Computed values

crystal & symmetry & system & functional & remark & result \\
\hline
GaAl2B2N5 & R3m, no. 160 & uniaxially strained by -2.4% along [0001] & PBE & - & energy relative to the unstrained cell 9.382 meV/atom; uniaxial stress, positive in tension -13.76 GPa \\
Al4PAs2Sb & Pm, no. 6 & (010) in-plane biaxial strain of -1.5% & PBEsol & - & energy relative to the unstrained cell 4.676 meV/atom; mean in-plane stress, positive in tension -2.064 GPa \\
ordered Hf0.5Ti0.5B & P2_1/m, no. 11 & (001) in-plane biaxial strain of -1% & PET-OMat-S (machine-learned potential) & - & energy relative to the unstrained cell 3.250 meV/atom; mean in-plane stress, positive in tension -4.486 GPa \\
Ba3SrSn4O12 & Pmm2, no. 25 & ε = +2.4% along [100], all other strain components zero & rigid-ion Morse (force field) & doubtful & energy relative to the unstrained cell 6.626 meV/atom; uniaxial stress, positive in tension 6.204 GPa \\
FePt2Ni9 & P4/mmm, no. 123 & uniaxially strained by +2% along [001] & PET-OMat-S (machine-learned potential) & - & energy relative to the unstrained cell 2.329 meV/atom; uniaxial stress, positive in tension 3.233 GPa \\
GeSi5N8 & I-4 & +1.6% biaxial strain in the (001) plane, other dimensions held & GFN1-xTB (tight binding) & - & energy relative to the unstrained cell 7.372 meV/atom; mean in-plane stress, positive in tension 6.758 GPa \\
LaZn5 & P6/mmm, no. 191 & (0001) in-plane biaxial strain of -2.4% & SevenNet-0 (machine-learned potential) & - & energy relative to the unstrained cell 6.548 meV/atom; mean in-plane stress, positive in tension -2.438 GPa \\
ScAl3O6 & Cm, no. 8 & (100) in-plane biaxial strain of +0.5% & rigid-ion Morse (force field) & - & energy relative to the unstrained cell 0.112 meV/atom; mean in-plane stress, positive in tension 0.358 GPa \\
InGaAl2O6 & R3, no. 146 & uniaxially strained by -1% along [0001] & PET-OMAD-S (machine-learned potential) & - & energy relative to the unstrained cell 0.813 meV/atom; uniaxial stress, positive in tension -2.789 GPa \\
L10 AgAu & P4/mmm & +2% uniaxial strain along [100] & EAM (force field) & - & energy relative to the unstrained cell 2.071 meV/atom; uniaxial stress, positive in tension 1.876 GPa \\
Hf2ZrTiO8 & Cmmm, no. 65 & +2.4% (010) biaxial strain, out-of-plane dimension fixed & PET-OMat-S (machine-learned potential) & - & energy relative to the unstrained cell 23.31 meV/atom; mean in-plane stress, positive in tension 11.98 GPa \\
GeSi2 & C2/c & -3.6% biaxial strain in the (001) plane & PBE & doubtful & energy relative to the unstrained cell 37.26 meV/atom \\
Sc3In2N5 & R-3m & -2.4% uniaxial strain along [0001] & PET-OMat-S+D3(BJ) (machine-learned potential) & - & energy relative to the unstrained cell 6.441 meV/atom; uniaxial stress, positive in tension -7.372 GPa \\
ZrCoH3 & Cmcm, no. 63 & +3.38% shear, axes [001] and [010] & MACE-MPA-0 (machine-learned potential) & - & energy relative to the unstrained cell 1.983 meV/atom; shear stress 2.397 GPa \\
TaV4WC6 & P-6, no. 174 & +1.6% (0001) biaxial strain, out-of-plane dimension fixed & PET-OMat-S (machine-learned potential) & - & energy relative to the unstrained cell 10.47 meV/atom; mean in-plane stress, positive in tension 10.30 GPa \\
SnO2 & P3_121, no. 152 & (10-10) in-plane biaxial strain of +1% & PBE & - & energy relative to the unstrained cell 0.310 meV/atom; mean in-plane stress, positive in tension 0.323 GPa \\